TASK predicts that the (100) surface plane of Hf2Ni2Zn3 (C2/m, no. 12) (slab thickness = 8.2 Å) has a work function φ of 3.37 eV.

DFT-r2SCAN gives the (100) surface plane of Sc4Se3Si (I4/mmm, no. 139) (slab thickness = 5.4 Å) a work function φ of 3.45 eV.

vdW-DF3-opt2 gives the (10-10) surface plane of AlCu5 (P-62m, no. 189) (slab thickness = 3.8 Å) a work function φ of 4.56 eV.

DFT-HSE06 predicts that the (111) surface plane of Mg6NSi2 (Fm-3m, no. 225) (slab thickness = 4.9 Å) has a work function φ of 3.47 eV.

HISS predicts that the (10-10) surface of Y2Ir3Ga (P63/mmc) (9.5 Å film) has a work function φ of 3.31 eV.

DFT-PBEsol gives a (10-11) surface slab of Ag2Pd7 (film thickness ~11 Å, {311}-oriented with respect to the parent cubic axes) a work function φ of 4.95 eV.

DFT-HSE06 predicts that Cl replacing Se (Cl_Se) (site 3 of 3) in a sheet of In4SSe3 (substitution level 1/12) (remark: doubtful) has a work function φ of 4.02 eV.

DFT-PBEsol gives the (110) surface plane of MgNbPt2 (P4/mmm, no. 123) (slab thickness = 6.1 Å) a work function φ of 4.42 eV.

DFT-HSE06 gives the (010) surface plane of Al3Ni7 (C2/m, no. 12) (slab thickness = 5.4 Å) a work function φ of 4.67 eV.

DFT-r2SCAN gives the (100) surface of MgGa2SiAs4 (I-42m) (5.8 Å film) a work function φ of 4.62 eV.

HLE17 predicts that the (110) surface plane of AsBiCa2 (P4/mmm, no. 123) (slab thickness = 5.0 Å) has a work function φ of 4.21 eV.

r2SCAN+SOC gives the (001) surface plane of NiRh8 (I4/mmm, no. 139) (slab thickness = 7.5 Å) a work function φ of 5.08 eV.

DFT-r2SCAN gives the (001) surface plane of Fe2GeO5 (Cmcm, no. 63) (slab thickness = 14.2 Å) (remark: doubtful) a work function φ of 6.42 eV.

rSCAN predicts that the (001) surface of VSn (I4/mmm) (22.3 Å film) has a work function φ of 4.51 eV.

DFT-r2SCAN gives the (001) surface plane of InPt4 (Imma, no. 74) (slab thickness = 6.9 Å) a work function φ of 4.59 eV.

r2SCAN+SOC predicts that the (101) surface of BaScAs (P4/nmm) (7.9 Å film) has a work function φ of 2.31 eV.

optPBE-vdW predicts that a (10-11) film of AgCu2Sn4 (about 7 Å thick (on the ordered crystal's own axes)) has a work function φ of 4.32 eV.

DFT-r2SCAN gives a neutral Hg antisite on the I site (Hg_I) in a sheet of GaHgITe (cell size N_atoms = 36) (remark: doubtful) a work function φ of 3.86 eV.

DFT-HSE06 gives the (10-10) surface plane of CuSc3Si2Zn3 (P-62m, no. 189) (slab thickness = 16.6 Å) a work function φ of 3.44 eV.

DFT-r2SCAN predicts that the (110) surface plane of double perovskite Ba2MoO6Y (slab thickness = 11.8 Å) has a work function φ of 3.02 eV.

r2SCAN+SOC predicts that the (100) surface of Rh2Pd (I4/mmm) (4.0 Å film) has a work function φ of 4.48 eV.

DFT-r2SCAN predicts that a (11-20) film of PtPdNi2 (about 8 Å thick) has a work function φ of 4.74 eV.

DFT-r2SCAN gives the (110) surface plane of half-Heusler HfPbPt (F-43m, no. 216) (slab thickness = 11.3 Å) a work function φ of 4.20 eV.

DFT-PBEsol predicts that the (11-20) surface plane of HfPd4Sc3 (R-3m, no. 166) (slab thickness = 6.9 Å) has a work function φ of 3.70 eV.

DFT-PBEsol gives Br substituting for Te (next to 3 Bi) in a sheet of ScGeBiTe4 (1 in 16) (remark: doubtful) a work function φ of 5.02 eV.

DFT-PBEsol gives the (100) surface plane of CuFePd2 (I4/mmm, no. 139) (slab thickness = 9.7 Å) a work function φ of 4.83 eV.

DFT-HSE06 gives the (11-20) surface plane of Pt2RhRu3 (P3m1, no. 156) (slab thickness = 8.1 Å) a work function φ of 4.80 eV.

vdW-DF-cx gives a free-standing 2D crystal of S8Ta5 a work function φ of 5.93 eV.

DFT-r2SCAN predicts that a (110) surface slab of CuInMgTi (t ≈ 11 Å, outermost In atoms replaced with Al) (remark: doubtful) has a work function φ of 3.98 eV.

optPBE-vdW predicts that the (010) surface plane of Ca3Ga2Ge4 (C2/m, no. 12) (slab thickness = 8.2 Å) (remark: doubtful: the cells may differ in a second way, such as a distortion that only some of them made, so their differences needn't come from the stated change) has a work function φ of 3.69 eV.

DFT-HSE06 predicts that the (100) surface plane of Cu2InPd8 (C2/m, no. 12) (slab thickness = 13.2 Å) has a work function φ of 4.76 eV.

DFT-PBEsol predicts that a (100) surface slab of Hg5Mn2 (t ≈ 10 Å, outermost Hg atoms replaced with Ag) has a work function φ of 4.31 eV.